Calculated properties

clean (110) facet of W, HfCl4 adsorbed on a full inhibitor layer of pentanenitrile (bound by BuCN → C5H8N* + ½ H2; 2.7 per nm²), 1.48 nm² supercell / rev-vdW-DF2//r2SCAN+rVV10 (remark: not checked against measurements; it binds more strongly between the inhibitors) / molecular adsorption energy (negative if bound) -0.45 eV
a-SiO2 (4.1 OH/nm²), triethylaluminium adsorbed, 1.45 nm² supercell / rev-vdW-DF2//r2SCAN+rVV10 (remark: not checked against measurements; one patch of a glass that a learned potential made; the slab has a lower form) / molecular adsorption energy (negative if bound) -1.03 eV
bare Cu(111), tricarbonyl(trimethylenemethane)ruthenium adsorbed on a full inhibitor layer of 1-hexyne (bound by BuCCH → C6H9* + ½ H2; 6.1 per nm²), 1.48 nm² cell / rev-vdW-DF2//r2SCAN+rVV10 (remark: not checked against measurements) / molecular adsorption energy (negative if bound) -0.24 eV
clean (0001) facet of Ru, trichloro(cyclopentadienyl)hafnium adsorbed on a full inhibitor layer of acetic acid (bound by AcOH → C2H3O2* + ½ H2; 7.6 per nm²), 1.57 nm² supercell / rev-vdW-DF2//r2SCAN+rVV10 (remark: not checked against measurements) / molecular adsorption energy (negative if bound) -0.37 eV
amorphous Si3N4, surface groups: 4.3 NH2/nm² + 4.3 NH/nm², (1-ethyl-1,4-cyclohexadiene)(ethylbenzene)ruthenium adsorbed on a full inhibitor layer of acetic acid (bound by AcOH + NH2* → C2H3O2* + NH3; 4.3 per nm²), 1.16 nm² supercell / rev-vdW-DF2//r2SCAN+rVV10 (remark: not checked against measurements; crowded by its periodic images; one patch of a glass that a learned potential made; the slab has a lower form) / molecular adsorption energy (negative if bound) -0.83 eV
Mo(110), with half a layer of O in threefold hollows (2×1), tetrakis(dimethylamido)hafnium adsorbed, 1.12 nm² cell / optB88-vdW//r2SCAN+rVV10 (remark: not checked against measurements; the adsorbed molecule has a nearly broken bond) / molecular adsorption energy (negative if bound) -3.05 eV
a-Al2O3 (7.2 OH/nm²), HfCl4 adsorbed on a full inhibitor layer of acetylacetone (enol) (bound by Hacac + OH* → C5H7O2* + H2O; 3.6 per nm²), 1.11 nm² supercell / optB88-vdW//r2SCAN+rVV10 (remark: not checked against measurements; one patch of a glass that a learned potential made; the slab has a lower form) / molecular adsorption energy (negative if bound) -1.69 eV
amorphous HfO2 with 6.7 OH per nm², H2 adsorbed on a full inhibitor layer of bis(dimethylamino)dimethylsilane (bound by SiMe2(NMe2)2 + H* → SiC4H12N* + C2H7N; 1.7 per nm²), 1.19 nm² cell / r2SCAN+rVV10 (remark: this method missed its lab check on layers' densities and losses; one patch of a glass that a learned potential made) / molecular adsorption energy (negative if bound) -0.05 eV